DFT results

With r2SCAN, we obtain for amorphous Al56Si29Zr15 oxynitride with 33% N (remark: a learned potential made the glass) a static dielectric constant of 10.3.
With HSE06, we obtain for GaGeSe glass (atomic ratio Ga:Ge:Se = 9:28:63) (remark: a learned potential made the glass) a calculated gap without tail states of 2.16 eV.
Calculations on melt-quenched amorphous Si0.95Ti0.05Ox with a learned potential yield a density of 2.198 g/cm³, a number density of 65.00 atoms/nm³ and a mean coordination of the cations of 4.007.
With r2SCAN with HSE06's shift, we obtain for Ta16.5Al7.2Bi6.9Ti2.3O67.1 glass (remark: a learned potential made the glass) a calculated Tauc gap of 4.25 eV and a refractive index at 633 nm of 2.137.
With r2SCAN+rVV10, we obtain for amorphous Hf70Al21Ti9 oxide (remark: a learned potential made the glass) a density of 7.844 g/cm³, a Young's modulus of 146 GPa, a mean coordination of the cations of 5.96, a mean bond length of 2.040 Å and a formation energy of -3.59 eV/atom.
Calculations on Ta20.9Sr13.4O65.7 glass with r2SCAN (remark: a learned potential made the glass) yield a static dielectric constant of 14.2.
Calculations on Hf20.9Ta7.1Zr4.2O67.8 glass with r2SCAN+rVV10 (remark: a learned potential made the glass) yield a density of 8.608 g/cm³, a Young's modulus of 140 GPa, a mean coordination of the cations of 6.33, a mean bond length of 2.083 Å and a formation energy of -3.55 eV/atom.
Calculations on Hf–Zr–O–N glass (20.2 at.% Hf, 15.3 at.% Zr, 51.6 at.% O and 12.9 at.% N) with r2SCAN (remark: a learned potential made the glass) yield a static dielectric constant of 23.5.
Calculations on amorphous As44Sb17Si9Se30 with r2SCAN with HSE06's shift (remark: a learned potential made the glass; this method failed a lab check: Tauc gap, between like materials) yield a calculated Tauc gap of 0.925 eV.
With r2SCAN with HSE06's shift, we obtain for Zr19.5Al12.8Ti3.2O64.5 glass (remark: a learned potential made the glass) a calculated Tauc gap of 4.62 eV and a refractive index at 633 nm of 2.047.
Calculations on Hf20.8Y10.8Al4.3O64.2 glass with r2SCAN (remark: a learned potential made the glass) yield a static dielectric constant of 16.5.
Calculations on La22.2Si14.8O63 glass with HSE06 (remark: a learned potential made the glass) yield a calculated gap with tail states of 5.56 eV.
With r2SCAN, we obtain for GeSeS glass (atomic ratio Ge:Se:S = 23:53:24) (remark: a learned potential made the glass) a static dielectric constant of 7.04.
With r2SCAN, we obtain for La17.7Hf11.3Al8.7O62.3 glass (remark: a learned potential made the glass) a static dielectric constant of 20.1.
Calculations on amorphous Ge50S35Te15 with r2SCAN+rVV10 (remark: a learned potential made the glass) yield a density of 4.333 g/cm³, a Young's modulus of 33.8 GPa, a mean coordination of 2.97, a mean bond length of 2.479 Å and a formation energy of -0.100 eV/atom.
Calculations on GeSiTe glass (atomic ratio Ge:Si:Te = 33:37:30) with r2SCAN (remark: a learned potential made the glass) yield a static dielectric constant of 16.5.
Calculations on amorphous Hf50Zr31Si19 oxide with r2SCAN+rVV10 (remark: a learned potential made the glass) yield a density of 6.935 g/cm³, a Young's modulus of 140 GPa, a mean coordination of the cations of 5.99, a mean bond length of 2.054 Å and a formation energy of -3.56 eV/atom.
Calculations on Sn20.3Zn19.5O60.2 glass with r2SCAN+rVV10 (remark: a learned potential made the glass) yield a density of 6.229 g/cm³, a Young's modulus of 118 GPa, a mean coordination of the cations of 5.15, a mean bond length of 2.038 Å and a formation energy of -1.69 eV/atom.
Calculations on amorphous Ge80Hf20 oxide with r2SCAN+rVV10 (remark: a learned potential made the glass) yield a density of 4.712 g/cm³, a Young's modulus of 59.4 GPa, a mean coordination of the cations of 4.45, a mean bond length of 1.837 Å and a formation energy of -2.10 eV/atom.
With r2SCAN+rVV10, we obtain for SiN:H glass (68 at.% Si, 12 at.% N and 20 at.% H, 2.154 g/cm3) (remark: a learned potential made the glass) a Young's modulus of 93.4 GPa, a mean coordination of 3.84, a mean bond length of 2.212 Å, a formation energy of -0.0276 eV/atom and a pressure of 0.12 GPa.
With r2SCAN+rVV10, we obtain for Nb14.6Ta9.9Zr4.7O70.8 glass (remark: a learned potential made the glass) a density of 5.688 g/cm³, a Young's modulus of 88.2 GPa, a mean coordination of the cations of 5.88, a mean bond length of 2.003 Å and a formation energy of -3.02 eV/atom.
With a learned potential, we obtain for GeAsTeSe glass (atomic ratio Ge:As:Te:Se = 18:9:59.9:13.1) a density of 5.132 g/cm³, a number density of 29.00 atoms/nm³ and a mean coordination of 2.558.
With r2SCAN with HSE06's shift, we obtain for B24Al16O60 glass (remark: a learned potential made the glass) a calculated Tauc gap of 6.87 eV and a refractive index at 633 nm of 1.551.
With r2SCAN, we obtain for amorphous Si73Al27 oxynitride with 21% N (remark: a learned potential made the glass) a static dielectric constant of 5.83.
With r2SCAN+rVV10, we obtain for amorphous C94H6 at 3.367 g/cm³ (remark: a learned potential made the glass) a Young's modulus of 908 GPa, a mean coordination of 3.87, a mean bond length of 1.512 Å, a formation energy of 0.587 eV/atom and a pressure of 27 GPa.
Calculations on La–Zr–O–N glass (29.9 at.% La, 8.9 at.% Zr, 58.1 at.% O and 3.1 at.% N) with r2SCAN with HSE06's shift (remark: a learned potential made the glass) yield a calculated Tauc gap of 4.11 eV and a refractive index at 633 nm of 2.139.
Calculations on amorphous In69Zn31 oxide with r2SCAN (remark: a learned potential made the glass) yield a static dielectric constant of 15.5.
With a learned potential, we obtain for Al18.6Si13.8La4.8O62.8 glass a density of 3.136 g/cm³, a number density of 73.62 atoms/nm³ and a mean coordination of the cations of 4.54.
With r2SCAN, we obtain for SnGeTeS glass (atomic ratio Sn:Ge:Te:S = 14:36:19:31) (remark: a learned potential made the glass) a static dielectric constant of 28.3.
With r2SCAN with HSE06's shift, we obtain for amorphous In62Zn21W17 oxide (remark: a learned potential made the glass) a calculated Tauc gap of 3.09 eV and a refractive index at 633 nm of 2.101.
With r2SCAN with HSE06's shift, we obtain for amorphous Ge9Ag7Te84 (remark: a learned potential made the glass) a refractive index at 1550 nm of 4.996.
Calculations on amorphous Ti45Te55 oxide with r2SCAN (remark: a learned potential made the glass) yield a static dielectric constant of 26.4.